Simulation summary

GGA-PBEsol run on Ag(111)-supported In3 cluster, most stable configuration found, no reaction with the surface (remark: the same calculation in r2SCAN+rVV10 missed its lab check) finished: per-atom dissociation energy of the supported cluster into isolated adatoms = 0.18 eV, energy cost of splitting off one atom as an isolated adatom = 0.33 eV, average binding energy per atom of the supported cluster, free-atom reference (positive = bound) = 2.69 eV
RPBE run on Rh(111)-supported Pd6 cluster, most stable configuration found, no reaction with the surface (remark: the same calculation in r2SCAN+rVV10 missed its lab check; a larger cell may hold a lower, longer shape) finished: per-atom dissociation energy of the supported cluster into isolated adatoms = 0.31 eV, energy cost of splitting off one atom as an isolated adatom = 0.50 eV, average binding energy per atom of the supported cluster, free-atom reference (positive = bound) = 2.99 eV, fragmentation energy into adsorbed clusters of 4 and 2 atoms = 0.74 eV, fragmentation energy into adsorbed clusters of 3 and 3 atoms = 0.75 eV
GGA-PBEsol run on a 3-atom Al cluster on monolayer MoSe2, lowest form found, unreacted with the surface (remark: the same calculation in r2SCAN+rVV10 missed its lab check; the program warned about an electronic state) finished: per-atom dissociation energy of the supported cluster into isolated adatoms = 0.41 eV, energy cost of splitting off one atom as an isolated adatom = 0.72 eV, E_form per atom (vs. bulk metal) = 1.86 eV, average binding energy per atom of the supported cluster, free-atom reference (positive = bound) = 1.95 eV
r2SCAN+rVV10 run on a 4-atom Fe cluster on monolayer MoTe2, lowest form found, unreacted with the surface (remark: this method missed its lab check; an atom lies within the surface; includes the cost of raising sunken adatoms to the surface; rests on an intact structure that is metastable against reacting with the surface) finished: per-atom dissociation energy of the supported cluster into isolated adatoms = -0.95 eV, energy cost of splitting off one atom as an isolated adatom = -1.20 eV
r2SCAN+rVV10 run on cluster of 2 Mg atoms on adsorbate-free tetragonal W2N(001) isostructural with β-Mo2N, most stable configuration found, no reaction with the surface (remark: this method missed its lab check; the program warned about an electronic state; the slab's magnetism may be an artefact; a cluster changed between flat and heaped in this method; the heaped form may be barely stable, or a saddle; the surface is metastable, as it has a lower form) finished: per-atom dissociation energy of the supported cluster into isolated adatoms = 0.12 eV, energy cost of splitting off one atom as an isolated adatom = 0.25 eV
HSE06+D3(BJ)//r2SCAN+rVV10 run on 2-atom cluster of copper on an α-cristobalite SiO2(101) slab terminated with 4.9 single silanols nm⁻², most stable configuration found, no reaction with the surface (remark: the same calculation in r2SCAN+rVV10 missed its lab check; the intact adatom is only metastable) finished: per-atom dissociation energy of the supported cluster into isolated adatoms = 1.07 eV, energy cost of splitting off one atom as an isolated adatom = 2.15 eV
GGA-PBEsol run on Ir(111)-supported Sn2 cluster, most stable configuration found, no reaction with the surface (remark: the same calculation in r2SCAN+rVV10 missed its lab check) finished: per-atom dissociation energy of the supported cluster into isolated adatoms = 0.05 eV, energy cost of splitting off one atom as an isolated adatom = 0.10 eV
RPBE run on Mn_n (n = 3) on O-precovered Mo(110) (½ ML O in threefold hollows, 2×1 periodicity), energetically lowest form found, including reactive binding to the surface (remark: the same calculation in r2SCAN+rVV10 missed its lab check; it reacts with the surface, and a lower structure may well be missing) finished: per-atom dissociation energy of the supported cluster into isolated adatoms = 0.76 eV, average binding energy per atom of the supported cluster, free-atom reference (positive = bound) = 2.81 eV
GGA-PBEsol run on a 6-atom Fe cluster on monolayer h-BN, lowest form found, unreacted with the surface (remark: the same calculation in r2SCAN+rVV10 missed its lab check) finished: per-atom dissociation energy of the supported cluster into isolated adatoms = 2.70 eV, energy cost of splitting off one atom as an isolated adatom = 3.98 eV, E_form per atom (vs. bulk metal) = 2.39 eV, average binding energy per atom of the supported cluster, free-atom reference (positive = bound) = 3.27 eV, fragmentation energy into adsorbed clusters of 4 and 2 atoms = 5.07 eV, fragmentation energy into adsorbed clusters of 3 and 3 atoms = 4.51 eV
HSE06+D3(BJ)//r2SCAN+rVV10 run on 2-atom iridium cluster on the (111) surface of silicon, each top Si atom capped by one H, energetically lowest form found, including reactive binding to the surface (remark: the same calculation in r2SCAN+rVV10 missed its lab check; an atom lies within the surface; it reacts with the surface, and a lower structure may well be missing) finished: per-atom dissociation energy of the supported cluster into isolated adatoms = 0.63 eV
r2SCAN+rVV10 run on Sb_n (n = 6) on O-precovered W(110) (½ ML O in threefold hollows, 2×1 periodicity), most stable configuration found, no reaction with the surface (remark: this method missed its lab check; the flat form isn't level) finished: per-atom dissociation energy of the supported cluster into isolated adatoms = -0.27 eV, energy cost of splitting off one atom as an isolated adatom = -0.11 eV, average binding energy per atom of the supported cluster, free-atom reference (positive = bound) = 3.16 eV, fragmentation energy into adsorbed clusters of 3 and 3 atoms = -1.29 eV
RPBE run on Cu(111)-supported Fe4 cluster, most stable configuration found, no reaction with the surface (remark: the same calculation in r2SCAN+rVV10 missed its lab check) finished: per-atom dissociation energy of the supported cluster into isolated adatoms = 0.72 eV, energy cost of splitting off one atom as an isolated adatom = 1.03 eV, E_form per atom (vs. bulk metal) = 1.19 eV, average binding energy per atom of the supported cluster, free-atom reference (positive = bound) = 3.08 eV, fragmentation energy into adsorbed clusters of 2 and 2 atoms = 1.64 eV
GGA-PBEsol run on a 4-atom Nb cluster on a free monolayer of MoS2, with one top S in 16 missing, lowest form found, unreacted with the surface (remark: the same calculation in r2SCAN+rVV10 missed its lab check; each separated part has a vacancy of its own; rests on an intact structure that is metastable against reacting with the surface; the flat form isn't level) finished: per-atom dissociation energy of the supported cluster into isolated adatoms = -0.30 eV, energy cost of splitting off one atom as an isolated adatom = 0.22 eV, fragmentation energy into adsorbed clusters of 2 and 2 atoms = -0.33 eV
RPBE run on Nb_6 cluster on uncovered β-Mo2N(001), most stable configuration found, no reaction with the surface (remark: the same calculation in r2SCAN+rVV10 missed its lab check; rests on an intact structure that is metastable against reacting with the surface) finished: per-atom dissociation energy of the supported cluster into isolated adatoms = 0.89 eV, energy cost of splitting off one atom as an isolated adatom = 1.13 eV, E_form per atom (vs. bulk metal) = 0.89 eV, average binding energy per atom of the supported cluster, free-atom reference (positive = bound) = 5.50 eV, fragmentation energy into adsorbed clusters of 4 and 2 atoms = 1.31 eV, fragmentation energy into adsorbed clusters of 3 and 3 atoms = 2.05 eV
HSE06+D3(BJ)//r2SCAN+rVV10 run on 6-atom Sn cluster on the β-Si3N4(10-10) surface with NH2 and NH groups at 4.5 and 4.5 per nm², respectively, most stable configuration found, no reaction with the surface (remark: the same calculation in r2SCAN+rVV10 missed its lab check; may include a change of the surface itself) finished: per-atom dissociation energy of the supported cluster into isolated adatoms = 1.38 eV
GGA-PBEsol run on adsorbed manganese cluster of 6 atoms on the clean W-terminated WC(0001) surface, most stable configuration found, no reaction with the surface (remark: the same calculation in r2SCAN+rVV10 missed its lab check; a larger cell may hold a lower, longer shape) finished: per-atom dissociation energy of the supported cluster into isolated adatoms = 0.47 eV, energy cost of splitting off one atom as an isolated adatom = 0.78 eV, average binding energy per atom of the supported cluster, free-atom reference (positive = bound) = 3.96 eV, fragmentation energy into adsorbed clusters of 4 and 2 atoms = 1.26 eV, fragmentation energy into adsorbed clusters of 3 and 3 atoms = 0.79 eV
GGA-PBEsol run on Al(111)-supported Sb3 cluster, most stable configuration found, no reaction with the surface (remark: the same calculation in r2SCAN+rVV10 missed its lab check) finished: per-atom dissociation energy of the supported cluster into isolated adatoms = -0.12 eV, energy cost of splitting off one atom as an isolated adatom = -0.11 eV, average binding energy per atom of the supported cluster, free-atom reference (positive = bound) = 3.44 eV
RPBE run on antimony cluster (n = 6) on a bare TiC(100) substrate, most stable configuration found, no reaction with the surface (remark: the same calculation in r2SCAN+rVV10 missed its lab check; a larger cell may hold a lower, longer shape) finished: per-atom dissociation energy of the supported cluster into isolated adatoms = 0.48 eV, energy cost of splitting off one atom as an isolated adatom = 0.40 eV, average binding energy per atom of the supported cluster, free-atom reference (positive = bound) = 2.50 eV, fragmentation energy into adsorbed clusters of 4 and 2 atoms = -0.29 eV, fragmentation energy into adsorbed clusters of 3 and 3 atoms = -0.05 eV
r2SCAN+rVV10 run on a 2-atom W cluster on hydroxylated monoclinic HfO2(-111), with 2.3 terminal OH and 2.3 bridging OH per nm², lowest form found, unreacted with the surface (remark: this method missed its lab check; rests on an intact structure that is metastable against reacting with the surface) finished: per-atom dissociation energy of the supported cluster into isolated adatoms = 1.32 eV, energy cost of splitting off one atom as an isolated adatom = 2.64 eV, E_form per atom (vs. bulk metal) = 4.66 eV, average binding energy per atom of the supported cluster, free-atom reference (positive = bound) = 3.69 eV
GGA-PBEsol run on zinc cluster (n = 4) on a bare ZrN(100) substrate, most stable configuration found, no reaction with the surface (remark: the same calculation in r2SCAN+rVV10 missed its lab check) finished: per-atom dissociation energy of the supported cluster into isolated adatoms = 0.33 eV, energy cost of splitting off one atom as an isolated adatom = 0.62 eV, E_form per atom (vs. bulk metal) = 0.55 eV, average binding energy per atom of the supported cluster, free-atom reference (positive = bound) = 1.03 eV, fragmentation energy into adsorbed clusters of 2 and 2 atoms = 0.80 eV
RPBE run on rhodium cluster (n = 6) on a bare IrO2(110) substrate, most stable configuration found, no reaction with the surface (remark: the same calculation in r2SCAN+rVV10 missed its lab check; the program warned about an electronic state; the thin slab distorts) finished: per-atom dissociation energy of the supported cluster into isolated adatoms = 0.79 eV, energy cost of splitting off one atom as an isolated adatom = 0.44 eV, E_form per atom (vs. bulk metal) = 1.03 eV, average binding energy per atom of the supported cluster, free-atom reference (positive = bound) = 3.95 eV, fragmentation energy into adsorbed clusters of 4 and 2 atoms = 0.80 eV, fragmentation energy into adsorbed clusters of 3 and 3 atoms = 2.00 eV
r2SCAN+rVV10 run on a 4-atom Bi cluster on Ru(0001), with a full layer of H in fcc hollows, lowest form found, unreacted with the surface (remark: this method missed its lab check; includes the adatoms' reaction with the surface's H) finished: per-atom dissociation energy of the supported cluster into isolated adatoms = -0.17 eV, energy cost of splitting off one atom as an isolated adatom = -0.39 eV
RPBE run on Pd_2/C54-TiSi2(001) (bare), energetically lowest form found, including reactive binding to the surface (remark: the same calculation in r2SCAN+rVV10 missed its lab check; may include a change of the surface itself; it reacts with the surface, and a lower structure may well be missing; the thin slab distorts; the surface is metastable, as it has a lower form) finished: per-atom dissociation energy of the supported cluster into isolated adatoms = -0.21 eV, average binding energy per atom of the supported cluster, free-atom reference (positive = bound) = 3.91 eV
GGA-PBEsol run on Pt(111)-supported Re3 cluster, most stable configuration found, no reaction with the surface (remark: the same calculation in r2SCAN+rVV10 missed its lab check) finished: per-atom dissociation energy of the supported cluster into isolated adatoms = 0.99 eV, energy cost of splitting off one atom as an isolated adatom = 1.82 eV, E_form per atom (vs. bulk metal) = 2.00 eV, average binding energy per atom of the supported cluster, free-atom reference (positive = bound) = 6.78 eV
rev-vdW-DF2 run on tin cluster (n = 6) on a bare GaAs(110) substrate, most stable configuration found, no reaction with the surface (remark: the same calculation in r2SCAN+rVV10 missed its lab check; the flat form isn't level) finished: per-atom dissociation energy of the supported cluster into isolated adatoms = 0.44 eV, energy cost of splitting off one atom as an isolated adatom = 0.63 eV, fragmentation energy into adsorbed clusters of 4 and 2 atoms = 1.02 eV, fragmentation energy into adsorbed clusters of 3 and 3 atoms = 1.24 eV
RPBE run on Mg 2-atom cluster supported on TiN(111) with a complete F layer occupying the next layer of N sites, most stable configuration found, no reaction with the surface (remark: the same calculation in r2SCAN+rVV10 missed its lab check; an idealized termination) finished: per-atom dissociation energy of the supported cluster into isolated adatoms = 0.20 eV, energy cost of splitting off one atom as an isolated adatom = 0.39 eV, E_form per atom (vs. bulk metal) = 1.11 eV, average binding energy per atom of the supported cluster, free-atom reference (positive = bound) = 0.22 eV
HSE06+D3(BJ)//r2SCAN+rVV10 run on adsorbed W 6-mer on clean rutile-type TiO2(110), most stable configuration found, no reaction with the surface (remark: the same calculation in r2SCAN+rVV10 missed its lab check; rests on an intact structure that is metastable against reacting with the surface; the program warned about an electronic state; depends on the slab's thickness) finished: per-atom dissociation energy of the supported cluster into isolated adatoms = 2.37 eV, fragmentation energy into adsorbed clusters of 4 and 2 atoms = 3.54 eV
RPBE run on supported Mg_6 on the bare CoSi2(111) surface terminated by the Si-Co-Si trilayer, most stable configuration found, no reaction with the surface (remark: the same calculation in r2SCAN+rVV10 missed its lab check; a larger cell may hold a lower, longer shape) finished: per-atom dissociation energy of the supported cluster into isolated adatoms = -0.72 eV, energy cost of splitting off one atom as an isolated adatom = -0.99 eV, E_form per atom (vs. bulk metal) = -0.26 eV, average binding energy per atom of the supported cluster, free-atom reference (positive = bound) = 1.60 eV, fragmentation energy into adsorbed clusters of 4 and 2 atoms = -2.11 eV, fragmentation energy into adsorbed clusters of 3 and 3 atoms = -2.36 eV
r2SCAN+rVV10 run on cluster of 4 Nb atoms on the clean Ta termination of θ-TaN(0001), most stable configuration found, no reaction with the surface (remark: this method missed its lab check; the program warned about an electronic state; the slab's magnetism may be an artefact) finished: per-atom dissociation energy of the supported cluster into isolated adatoms = 0.34 eV, energy cost of splitting off one atom as an isolated adatom = 0.65 eV, E_form per atom (vs. bulk metal) = 0.28 eV, average binding energy per atom of the supported cluster, free-atom reference (positive = bound) = 6.48 eV, fragmentation energy into adsorbed clusters of 2 and 2 atoms = 0.35 eV
r2SCAN+rVV10 run on a 5-atom Fe cluster on Co(0001), lowest form found, unreacted with the surface (remark: this method missed its lab check) finished: per-atom dissociation energy of the supported cluster into isolated adatoms = 0.27 eV, energy cost of splitting off one atom as an isolated adatom = 0.39 eV, E_form per atom (vs. bulk metal) = 0.53 eV, average binding energy per atom of the supported cluster, free-atom reference (positive = bound) = 4.36 eV, fragmentation energy into adsorbed clusters of 3 and 2 atoms = 0.58 eV
r2SCAN+rVV10 run on Sn_5/1T-PtSe2 (monolayer), most stable configuration found, no reaction with the surface (remark: this method missed its lab check) finished: per-atom dissociation energy of the supported cluster into isolated adatoms = 1.09 eV, average binding energy per atom of the supported cluster, free-atom reference (positive = bound) = 2.72 eV, fragmentation energy into adsorbed clusters of 3 and 2 atoms = 1.77 eV
r2SCAN+rVV10 run on Mg_2 cluster on the clean wurtzite ZnO(10-10) surface, most stable configuration found, no reaction with the surface (remark: this method missed its lab check; rests on an intact structure that is metastable against reacting with the surface) finished: per-atom dissociation energy of the supported cluster into isolated adatoms = 0.09 eV, energy cost of splitting off one atom as an isolated adatom = 0.18 eV, E_form per atom (vs. bulk metal) = -0.31 eV, average binding energy per atom of the supported cluster, free-atom reference (positive = bound) = 2.13 eV